DFT results

Crystal & Space group & Case & Theory & Remark & Result \\
\hline
zinc-blende GaAs & F-43m & Ga on As's site next to interstitial H, charge 0, spin 1/2, about Cs symmetry, nucleus: Ga with 1 H at 1.69 Å and 3 Ga at 2.37 to 2.57 Å, part of the defect and with the most spin & DD-PBE0 on HSE06 geometries & - & local spin population from Voronoi analysis 0.194 electrons \\
hydroxylated m-ZrO2(-111) at a bridging OH coverage of 4.5 nm⁻² & - & surface Zr atom (bonded to 6 O, and to S of the adsorbate; 1.6 Å below the adsorbate-free surface's top heavy atom) beside intact adsorbed HexSH, coverage 0.75 per nm² & HSE06 ΔSCF on r2SCAN+rVV10 geometries & its lab check passed, but had no case like this; at best metastable, as a reacted form is lower; less sure for a transition metal in a compound & Zr 3d5/2 core-level shift with respect to the substrate line -0.29 eV \\
amorphous In-Ga mixed oxide with a molar In-to-Ga ratio of 2:1 & - & O atom (bonded to 2 In and 1 Ga; 3.06 Å from the defect) at interstitial H (charge -1; as H on metal; nearest metals Ga at 1.6 Å, In at 2.3 Å, In at 2.9 Å, In at 3.5 Å and In at 3.6 Å) & r2SCAN & such values missed their lab check; a learned potential made the glass; usually not the lowest form at this charge; includes a lasting rearrangement of the glass & ¹⁷O NMR quadrupolar coupling parameter C_Q 5.51 MHz; EFG asymmetry parameter η 0.45 \\
beta-silicon nitride & - & point defect Cd_{Si}, charge -2 & HSE06 & its small supercell probably lowers the symmetry & on-site IFC of Cd (softest axis) 14.8 eV/Å²; intermediate principal on-site spring constant k_mid of cadmium 17.5 eV/Å²; on-site force constant of Cd along the stiffest direction 22.2 eV/Å² \\
regular O atom near the interface of SiO2 on Si0.5Ge0.5(001) strained to Si & - & 0.5 Å into the amorphous SiO2 from interface 2, total charge +1, reaction: H in a bond of the channel → H on the interface's O & r2SCAN & one path at one site in one model; not checked against measurements & total-energy change from initial to final state 0.38 eV \\
ZrSSe over SnS2 (S, Zr and Se planes from the bottom up) at the AbC AcB/AbC BaC midpoint stacking & - & sites lettered from the bottom, anions in capitals, strained to a common lattice & rev-vdW-DF2 & not checked against measurements & electrostatic potential jump from the vacuum below to the vacuum above -18.4 mV \\
the gas-phase abstraction Ru(CH3)Cp(CO)2 + Cl → Ru(CH2)Cp(CO)2 + HCl & - & - & ωB97X-D3(BJ) & - & Ru Hirshfeld charge (first product) 0.33 e; d(Cl–H) of the new bond in the second product 1.28 angstrom; Mayer's bond order for the new chlorine-hydrogen bond in the second-listed product 0.99; Hirshfeld charge on Cl in the second product -0.13 e \\
OOH on Ir(111) with 7.8 preadsorbed CO per nm² & - & 1.03 nm² cell & rev-vdW-DF2 & the layer rearranges into a higher form than its reference, and a lower one may exist; an adsorbed state may be short-lived & Bader charge on the adsorbate (net) -0.46 e; change in surface work function after adsorption -0.25 eV; maximum harmonic vibrational wavenumber of the adsorbate 3562 cm⁻¹ \\
Cu_4 on bare Ge(100)-p(2×2) with tilted (buckled) dimers & - & lowest form found, unreacted with the surface & HSE06+D3(BJ)//r2SCAN+rVV10 & the same calculation in r2SCAN+rVV10 missed its lab check; includes a change of depth between the clusters & fragmentation energy into adsorbed clusters of 2 and 2 atoms -0.21 eV \\
fluorinated m-HfO2(-111) at a coverage of 18.3 F atoms nm⁻² & - & C atom (bonded to 3 H and Si; one of 3 alike) of intact adsorbed SiHMe3, coverage 0.76 per nm² & HSE06 ΔSCF on r2SCAN+rVV10 geometries & not checked against measurements; the surface is metastable, as it has a lower form; a bond of the surface opens & core-level C 1s binding-energy shift (relative to C bonded to 3 H and Si in gaseous SiHMe3) -0.09 eV \\
zincblende aluminum phosphide & - & point defect Pd_{Al} & r2SCAN & - & QTAIM charge of the Pd atom with the defect in the -1 charge state -0.02 e; QTAIM charge of the Pd atom with the defect in the -2 charge state -0.13 e \\
first transition state in the aqueous cleavage of the Si-Si bond of SiH(OSiH3)(SiH3)-SiH3 (a cluster model of silicon's native oxide) by HF2⁻ with NH4⁺ & - & 3 further explicit waters, etchant at 1 mol/L, its parts already together, associative path; at this point: Si-F forms and 2 H transfers & B3LYP-D4/C-PCM & - & length of the Si–Si bond to the leaving group 2.345 angstrom; imaginary frequency (absolute value) 440 cm⁻¹; length of the forming Si–F bond 2.567 angstrom; ∠(forming bond, bond to LG) 73 ° \\
cobalt disilicide & Fm-3m, no. 225 & free-standing 0.61 nm thick (111) film, 6 atomic layers, both faces Si-terminated and cut 0.77 Å above the next Co layer, with 8.2 F atoms/nm² adsorbed in an ordered layer on the top face, 300 K, current along [1-21] & PBEsol on rescaled r2SCAN geometries & not checked against measurements & G_ball/W (ΔEF = +0.1 eV) 3.99 G₀/nm \\
tantalum carbide & Fm-3m, no. 225 & in tension along [111], other stresses relaxed & r2SCAN & - & transverse strain ε_[1-10] under an applied tensile strain of 1% -0.3 %; transverse strain ε_[1-10] under an applied tensile strain of 2.5% -0.6 %; transverse strain ε_[1-10] under an applied tensile strain of 5% -1.2 %; transverse strain ε_[1-10] under an applied tensile strain of 7.5% -1.7 %; transverse strain ε_[1-10] under an applied tensile strain of 10% -2.2 % \\
cristobalite-like germanium diselenide & I-42d, no. 122 & point defect Au_{i} & HSE06 & a lower state may be missing; this method missed its lab check on levels & ZPL (h⁺ capture at q = 0) 2.08 eV; Franck–Condon relaxation energy on hole trapping by the 0 charge state 0.80 eV; mean energy of the phonons coupled to hole capture by a centre of charge 0 18 meV; Huang–Rhys factor (lower bound) for hole capture in the 0 charge state 44.8; classical activation energy for non-radiative capture of a hole by the defect with charge 0 0.51 eV; free-to-bound emission peak (radiative hole capture, initial q = 0) 1.28 eV \\
AlN (P63mc) with Te on 6.25% of the N sites (3.0×10²¹ cm⁻³) & - & periodic array of neutral dopants, at the undoped r2SCAN lattice, no spin-orbit coupling & TASK on r2SCAN geometries & not checked against measurements; the structure may be peculiar to so small a cell & mean energy of the minority-spin Te p level in the valence band (above the valence band edge) -0.080 eV; bottom of the minority-spin Te p level in the valence band (above the valence band edge) -0.62 eV; top of the minority-spin Te p level in the valence band (above the valence band edge) 0.25 eV; filling of the minority-spin Te p level in the valence band 100 %; share on Te of the minority-spin Te p level in the valence band 41 % \\
(101) surface of α-cristobalite SiO2 with 4.9 F/nm² & - & ligand transfer F* + GaCl3 → Cl* + GaFCl2, which hands Cl to a top Si atom (originally bonded to 3 O and 1 F), 1.63 nm² cell & ωB97M-V//r2SCAN+rVV10 & not checked against measurements & adsorption energy before reaction (negative if bound) -0.52 eV; E_rxn, isolated reactants to isolated products 0.87 eV; reaction energy before product desorption, relative to the separated reactants 0.23 eV; energy change on desorption of the gaseous product 0.64 eV \\
silicon & - & Te_{Si}–Vac_{Si} complex, charge 0, spin 1, about C3v symmetry, nucleus: Si with 4 Si at 2.36 to 2.37 Å, 3.97 Å from the atom with the most spin, mean of 6 alike & r2SCAN on HSE06 geometries & the ground state is unsure; the isotropic part lacks core polarization & ²⁹Si isotropic hyperfine coupling constant -12.6 MHz; ²⁹Si dipolar hyperfine coupling T (A∥ = a_iso + 2T) -2.11 MHz \\
bond scission in AlH(CH3)2* to give AlH(CH3)* and CH3* on Al-terminated RuAl(100) with a pre-existing Ru adlayer of 22.3 atoms per nm² & - & 1.07 nm² cell & harmonic transition-state theory on rev-vdW-DF2 & this method missed its lab check on clean surfaces' barriers; a bond is so stretched that an adsorbate may be little more than its pieces; the program warned about an electronic state; an adsorbed state may be short-lived; it may split as it lands; the layer has a lower arrangement that the search missed; the layer is metastable; further bonds break past the saddle & lg(k_fwd/s⁻¹) at 200 °C 12.4; lg(k_fwd/s⁻¹) at 300 °C 12.5; lg(k_fwd/s⁻¹) at 400 °C 12.6 \\
ordered Mg0.75Cd0.25Te & P-43m, no. 215 & point defect Re_{Mg}, an ordered alloy & r2SCAN+rVV10 & the spin is unsure; this charge state isn't settled & m_loc(Re), q = +3, PAW-sphere projection 1.45 Bohr magnetons; m_loc(Re), q = -1, PAW-sphere projection 2.94 Bohr magnetons \\
layered hexagonal Al0.75Sc0.25N (layers constrained to be planar) co-doped with 8.33% Si on the cation sublattice and 8.33% C on the anion sublattice & - & stress-free, one quasi-random Al32Sc12Si4C4N44 cell & r2SCAN+rVV10 & - & effective coordination of N atoms 4.3; mean bond length at N sites 1.983 angstrom; effective coordination of C atoms 4.6; mean bond length at C sites 1.964 angstrom \\
shorted capacitor of tetragonal (P42/nmc) ZrO2 (100) between RuAl(110) electrodes & - & 8 cation planes thick, clamped to the polar phase's lattice, pseudocubic indices, fourfold axis in the plane along the polar phase's long axis, CsCl-type RuAl strained to fit the film, abrupt single-domain model & TASK on r2SCAN+rVV10 geometries & not checked against measurements & abs(Ez) in the film 0.1 MV/cm \\
reaction Ru(CH2CHCHCH2)(PhEt)(g) + 32/3 O3(g) → Ru(s) + 12 CO2(g) + 8 H2O(g) & - & PhEt: ethylbenzene & r2SCAN+rVV10//rev-vdW-DF2 & this method missed its lab check, putting depositions too far uphill & electronic reaction energy ΔEr -85.45 eV; free energy of reaction, ΔGr, at 200 °C and a partial pressure of 1 bar for each gas -90.55 eV; free energy of reaction, ΔGr, at 300 °C and a partial pressure of 1 bar for each gas -91.71 eV; free energy of reaction, ΔGr, at 400 °C and a partial pressure of 1 bar for each gas -92.85 eV \\
monolayer GaSe-type AlSe on a polar monolayer of CuInP2Se6 & - & √3×√3 on 1×1 cells, rotated by 30°, the polar layer strained to fit, the polar layer's dipole away from GaSe-type AlSe, which lies on its side without the Cu & rev-vdW-DF2 & not checked against measurements; sensitive to the choice of valence shells & layer-layer binding energy 16.71 meV/Å²; vertical distance between the nearest atomic planes of adjacent layers 3.240 angstrom \\